According to r2SCAN, a (111)-oriented V3Ru surface (Fm-3m, #225) has a surface energy γ of 3.30 J m⁻².
At the r2SCAN level, a (111)-oriented AcNiC2 surface (P4/nmm, #129) (no spin) shows a surface energy γ of 0.49 J m⁻².
According to r2SCAN, the (100) surface of NaBiS2 (Fdd2) has a surface energy γ of 0.35 J m⁻².
According to r2SCAN, a (20-23)-oriented MgZrRh2 surface (P63/mmc, #194) has a surface energy γ of 1.64 J m⁻².
According to r2SCAN, a (101)-oriented BaCaLaZnO4F surface (Fmmm, #69) has a surface energy γ of 0.90 J m⁻².
At the PBEsol level, a (100)-oriented ThSiS4 surface (P21/c, #14) shows a surface energy γ of 0.33 J m⁻².
According to r2SCAN, a (010)-oriented Sc13Ru7IrPt6Si surface (P1, #1) has a surface energy γ of 2.04 J m⁻².
According to r2SCAN, a (210)-oriented YIrCuIn surface (F-43m, #216) has a surface energy γ of 1.20 J m⁻².